Computed values

[DFT (PBE)] 1T-PtS2 [P-3m1], two-dimensional crystal, 2 layers: electron affinity = 4.67 eV
[r2SCAN+rVV10] Li4Nb3Mn3Te2O16 [Cm], neutral O vacancy (VO) (site 2 of 12), 28-atom cell, from the pure elements (remark: not the ground state; doubtful: it includes the strain energy of another functional's geometry): defect formation energy = 3.96 eV